Q: What does PET-OMAD-S (machine-learned potential) give for L10 NiCu (P4/mmm) (remark: without LO-TO splitting)?
A: The highest-frequency Γ mode without LO–TO splitting is 286 cm⁻¹.

Task: estimate the DFT (r2SCAN) result for IrCuAl2 (P4/mmm).
Answer: Debye temperature from elastic wave velocities 427.9 K

Q: What does PBEsol on HSE06 bands + SOC give for c-BAs (at p = 4 GPa)?
A: The directionally averaged electron mobility at room temperature is 1404 cm² V⁻¹ s⁻¹ and the orientation-averaged mobility of holes at room temperature is 2107 cm² V⁻¹ s⁻¹.

Task: estimate the MACE-MPA-0 (machine-learned potential) result for Ru$_{3}$Pt (P$\bar{6}$m2, hexagonal).
Answer: ΔE$_{f}$ 0.04 eV atom⁻¹

Task: estimate the DFT (PBEsol) result for GaScAl$_{2}$N$_{4}$ (R$\bar{3}$m, rhombohedral).
Answer: ΔE$_{f}$ -1.21 eV atom⁻¹

Q: What does DFT (r2SCAN) give for ScInN$_{2}$ (P4/mmm, tetragonal) (remark: doubtful: it includes the strain energy of another functional's geometry)?
A: The mixing energy relative to ScN and InN in the Fm$\bar{3}$m structure is 59.81 meV per atom.

Q: What does PBE+D3(BJ) give for 2H-SnS2 (P-3m1) (+1% biaxial strain in the (0001) plane, other dimensions held)?
A: The avg. NN distance r$_{NN}$ is 2.593 Å, the shortest S–neighbor distance in the first coordination shell is 2.593 Å and the largest S–ligand distance in the first coordination shell is 2.593 Å.

Task: estimate the DFT (PBEsol) result for TiRu3Ta2 (P-3m1).
Answer: calculated E$_{g}$ 0.00 eV

Task: estimate the DFT (PBEsol) result for GaP.
Answer: ρ$_{calc}$ 4.156 g cm⁻³, avg. NN distance r$_{NN}$ 2.355 Å, unit cell dimension a 5.439 Å and average distance from the Ga site to its 4 nearest neighbors 2.355 Å
As measured, it has a density of 4.13 g/cm³ (theoretical density) and a = 5.45 Å (zincblende, table headed low temperature).

Q: What does PET-OMAD-S (machine-learned potential) give for rock-salt ZrC (at p = 16 GPa)?
A: The VRH shear modulus G is 167.5 GPa, the E$_{Hill}$ is 418.9 GPa, the c$_{11}$ is 624.8 GPa, the c$_{12}$ is 106.8 GPa, the c$_{44}$ is 124.2 GPa and the Poisson's ratio (Hill) is 0.250.
Experimentally, ZrC (Fm-3m) at ambient pressure has a shear modulus of 170 GPa (single crystal), a C12 of 98.7 GPa (single crystal, 298 K, carbon-deficient, ZrC0.89 to ZrC0.94) and a Poisson's ratio of 0.192. Experimentally, ZrC (cubic, Fm-3m) at ambient pressure has a Young's modulus of 407 GPa (293 K, polycrystal average from single-crystal data). Experimentally, ZrC (rock salt, Fm-3m) at ambient pressure has a C11 of 472 GPa (single crystal) and a C44 of 159 GPa (single crystal).

Task: estimate the DFT (PBEsol) result for TiSi$_{2}$C$_{3}$ (P3m1, trigonal) (biaxially strained by +0.75% in the (0001) plane).
Answer: lattice strain Δd/d$_{0}$ of the (0001) planes -0.331 %

Q: What does DFT (r2SCAN) give for V$_{3}$Sn (Pm$\bar{3}$n, cubic) (fixed Nb$_{3}$Sn cell)?
A: The average DOS within approximately ±0.2 eV of the Fermi level is 1.407 states/eV per atom.

Task: estimate the GW (G0W0 from PBE) result for In$_{2}$GaN$_{3}$ (I4/mmm, tetragonal).
Answer: calculated E$_{g}$ 0.82 eV

Q: What does DFT (PBEsol) give for InAlO$_{3}$ (R3m, rhombohedral) (biaxially strained by -1.2% in the (0001) plane)?
A: The S-wave velocity of the polycrystalline material is 3.927 km/s and the Debye temperature from elastic wave velocities is 592.9 K.

Q: What does DFT (PBEsol) give for NaCl-type ScP?
A: The ρ$_{calc}$ is 3.486 g cm⁻³, the avg. NN distance r$_{NN}$ is 2.625 Å, the unit cell dimension a is 5.250 Å and the average distance from the P site to its 6 nearest neighbors is 2.625 Å.
As measured, it has a density of 3.364 g/cm³ (X-ray) and a = 5.309 Å (NaCl type, 298 K).

Task: estimate the DFT-LDA result for InAl$_{3}$P$_{4}$ (P$\bar{4}$m2, tetragonal).
Answer: volume per atom 21.1 A^3/atom